{"formula": "GaTi3N2", "sg": "P63/mmc", "xc": "anisotropic Eliashberg theory in r2SCAN", "anisotropic Eliashberg Tc (r2SCAN) [K]": 6.8}